Computed values

| Crystal | Case | Functional | Remark | Activation barrier from the adsorbed reactant [eV] |
|---|---|---|---|---|
| reaction RuO(dmbd)* → RuO* + dmbd* on Ru(10-11) | dmbd: 2,3-dimethylbutadiene | r2SCAN+rVV10//rev-vdW-DF2 | the same calculation in rev-vdW-DF2 missed its lab check; the barrier may be far too high, as the path may not begin at the reactant's lowest pose; an earlier saddle may be higher; only an estimate, as no saddle converged | 1.45 |
| decomposition of adsorbed cyclo[CH2CH2CH2CHCHCH] to adsorbed 1,3-cyclohexadiene and adsorbed H on Mo(110) | chd: 1,3-cyclohexadiene | RPBE//rev-vdW-DF2 | - | 0.44 |